Crystal  System  Method  Work function [eV]
TaIr2  (010)-oriented film, about 12 Å thick  DFT (PBEsol)  5.09